Q: What does DFT-r2SCAN give for the (11-20) surface of MgCdS2 (R3m) (8.1 Å film)?
A: The conduction band minimum below the vacuum level is 3.63 eV.

Q: What does RPBE give for a (101)-oriented surface of SrNi2As2 (I4/mmm, no. 139) (film thickness 7.6 Å) (remark: doubtful: it includes the strain energy of another functional's geometry)?
A: The surface formation energy is 0.67 J/m2.

Task: estimate the DFT-PBEsol result for a (100)-oriented surface of PdNiGe2 (Pmn21, no. 31) (film thickness 5.3 Å).
Answer: mean nearest-neighbour (NN) spacing 2.355 Å, slab thickness between the outermost nuclei 3.546 Å and shortest nearest-neighbor distance 2.297 Å

Measurements on AlAs (F-43m) find an electron affinity of 3.5 eV (300 K).
Q: What does DFT-PBE give for a (110)-oriented surface of zinc-blende AlAs (F-43m, no. 216) (film thickness 10.1 Å)?
A: The conduction band minimum below the vacuum level is 4.50 eV.

Task: estimate the PBE+D3 result for a (010)-oriented surface of Al2Cu (Cmcm, no. 63) (film thickness 5.8 Å) (remark: doubtful: it includes the strain energy of another functional's geometry).
Answer: surface formation energy 1.54 J/m2

Q: What does DFT-r2SCAN give for a neutral La_i center in La2MgIn9 (P-3m1, no. 164) (36-atom simulation cell, with respect to the elemental phases)?
A: The defect formation energy is -1.91 eV.

Task: estimate the HSE06@PBE result for a two-dimensional crystal of ZrPt3SeS7 (remark: doubtful).
Answer: conduction band minimum below the vacuum level 4.90 eV

Task: estimate the AM05 result for TiW4 (C2/m, no. 12) (remark: doubtful: it includes the strain energy of another functional's geometry).
Answer: ΔHf -0.04 eV per atom

Task: estimate the DFT-PBE result for a (11-20)-oriented surface of TaWN2 (P-6m2, no. 187) (film thickness 8.7 Å).
Answer: DOS within ~0.2 eV of EF 0.359 states/eV per atom

Q: What does DFT-PBE give for a (111)-oriented surface of face-centered cubic Co (film thickness 8.1 Å)?
A: The DOS within ~0.2 eV of EF is 0.804 states/eV per atom, the spin polarization around the Fermi energy is -63.69 % and the maximum local spin moment is 1.714 μ_B.

Q: What does PET-OMat-S+D3(BJ) (machine-learned potential) give for a (010)-oriented surface of TaVO5 (P21/m, no. 11) (film thickness 5.6 Å)?
A: The surface formation energy is 0.72 J/m2.

Q: What does DFT-r2SCAN give for an In_Ti center in TiRuO4 (Cmmm, no. 65) (1/4 substitution) (remark: doubtful: it includes the strain energy of another functional's geometry)?
A: The energy of substitution is 5.09 eV.